Q: What does PBEsol+SOC give for CuPt-type GaAs₀.₅Sb₀.₅ (under biaxial strain of +3% in the (0001) plane)?
A: The electronic DOS in a window of about ±0.2 eV centered on the Fermi energy is 0.042 states/eV per atom.